Simulation summary

Formula & Space group & System & Theory & Remark & ΔE_sub [eV] \\
\hline
monoclinic CuBaSi2P3 & P2_1/m & substitutional Pb impurity at the Si site, substituted fraction x = 1/8 & GGA-PBEsol & - & 1.78 \\
orthorhombic ZnRh4La2Ge3 & C222 & substitutional As impurity at the Ge site (4-fold site), substituted fraction x = 1/9 & r²SCAN & - & -0.50 \\
In3Ga2P2Sb3 & C2 & Ni substituting for Ga, 1 in 6 & HSE06 & - & 1.71 \\
tetragonal Ni2ZrSi2 & I4/mmm & substitutional Sn impurity at the Si site, substituted fraction x = 1/10 & optB86b-vdW & doubtful: it includes the strain energy of another functional's geometry & 1.83 \\
CsNaTiO3 & Cmcm & P substituting for O (6-fold site), 1 in 18 & MACE-MPA-0 (machine-learned potential) & - & 5.73 \\
cubic RhP3 (rhodium triphosphide) & Im-3 & substitutional Ag impurity at the Rh site, substituted fraction x = 1/8 & OFR2 & doubtful: it includes the strain energy of another functional's geometry & 3.96 \\
monoclinic Al5NbTi4 & Cm & substitutional Cd impurity at the Al site (next to 6 Al, 2 Nb and 4 Ti), substituted fraction x = 1/15 & GGA-PBEsol & - & 0.81 \\
trigonal Cs2TeO3 (cesium tellurite) & P3 & substitutional Bi impurity at the Te site, substituted fraction x = 1/6 & PET-OMat-S (machine-learned potential) & - & 1.90 \\
tetragonal Al10Cu2Pt3 & I4/mmm & substitutional Zn impurity at the Cu site, substituted fraction x = 1/4 & MACE-MPA-0 (machine-learned potential) & - & 0.54 \\
tetragonal PbSe2 (lead diselenide) & I4/mcm & substitutional Na impurity at the Pb site, substituted fraction x = 1/8 & SevenNet-l3i5 (machine-learned potential) & - & -0.96 \\
V3W5 & Im-3m & Mo substituting for W (next to 8 W), 1 in 20 & r²SCAN+SOC & - & -0.01 \\
InAl4BAs6 & P3m1 & Ge substituting for As (site 4 of 6), 1 in 24 & r²SCAN & - & 1.56 \\
orthorhombic Cd3STe2 & Imm2 & substitutional Br impurity at the S site, substituted fraction x = 1/5 & HSE06 & - & 1.01 \\
inverse perovskite TlCa3N & - & substitutional Cd impurity at the Ca site, substituted fraction x = 1/24 & BEEF-vdW & doubtful & 1.20 \\
delta-Al3Ni2 & P-3m1 & Sc substituting for Al (6-fold site), 1 in 18 & mBEEF & - & 1.06 \\
hexagonal Ag7Au2 & P-62m & substitutional Zn impurity at the Ag site (11-fold site), substituted fraction x = 1/21 & optB88-vdW & doubtful: it includes the strain energy of another functional's geometry & -0.41 \\